Ti2Ir in I4/mmm
functional: PBEsol+DMFT
computed band gap E_g: 0.00 eV

TaAgCu2 in Fm-3m
functional: HSE06
computed band gap E_g: 0.00 eV

NaBeAs in No. 194
functional: HSE06
computed band gap E_g: 1.95 eV

In3Ga2P3As2 in Imm2, +2% biaxial strain in the (001) plane, other dimensions held
functional: HSE06
computed band gap E_g: 0.91 eV

HfSn2Se5Te in No. 8
functional: HSE06
computed band gap E_g: 0.00 eV

MnSTe in No. 216, with the lattice vectors of ReSTe
functional: HISS
computed band gap E_g: 0.43 eV

Rb4HFBr2 in P2/m
functional: LDA
computed band gap E_g: 3.31 eV

MnFe2Ru in No. 139
functional: LDA
computed band gap E_g: 0.00 eV

BeCdSe2 in No. 31
functional: HSE06
computed band gap E_g: 2.38 eV

ZnGa7 in No. 225
functional: HSE12
computed band gap E_g: 0.00 eV

KAgO2 in Pmmm
functional: HSE06
computed band gap E_g: 2.34 eV

SrCaI4 in P2/m, -1% biaxial strain in the (100) plane
functional: HSE06+D3
computed band gap E_g: 4.70 eV

MgScPt in No. 107
functional: HSE06
computed band gap E_g: 0.00 eV

Co3V2O8 in No. 2
functional: HSE06
computed band gap E_g: 3.21 eV

VF2Cl2 in No. 13, at p = 4.5 GPa
functional: HISS
computed band gap E_g: 2.58 eV

Li2CsI3 in No. 115, at p = 4 GPa
functional: PBEsol
computed band gap E_g: 3.83 eV

YLuO2H2 in No. 115, with the lattice vectors of LaYO2H2
functional: MS1
computed band gap E_g: 3.83 eV

BiGaO3 in No. 161
functional: r2SCAN
computed band gap E_g: 3.60 eV

Li3Tl in Fm-3m, +1% biaxial strain in the (111) plane, other dimensions held
functional: HSE06
computed band gap E_g: 0.00 eV

Ag3TiF7 in R3m
functional: HSE12s
computed band gap E_g: 3.83 eV

CaZnBr2 in No. 166
functional: DSH
computed band gap E_g: 4.02 eV

ZnHfO3 in R-3
functional: DD-RSH-CAM
computed band gap E_g: 7.11 eV

MoCo3 in No. 139
functional: r2SCAN
computed band gap E_g: 0.00 eV

H2Br3 in No. 43
functional: rVV10
computed band gap E_g: 0.00 eV